Q: What does optB88-vdW//rev-vdW-DF2 give for HfSi(110) (Pnma) (outer planes as cut: Si/Hf/Hf/Si at depths of 0.0/0.4/0.9/1.4 Å, axes: 6.9 × 3.8 × 5.2 Å) (remark: not checked against measurements)?
A: The work function Φ is 4.23 eV.

Task: estimate the r2SCAN+rVV10//rev-vdW-DF2 result for the (301) surface of CuAl2 (I4/mcm) (outer planes as cut: Cu/Al/Al/Cu at depths of 0.0/0.4/0.5/0.9 Å, axes: 6.0 × 6.0 × 4.9 Å) (remark: not checked against measurements).
Answer: work function Φ 4.20 eV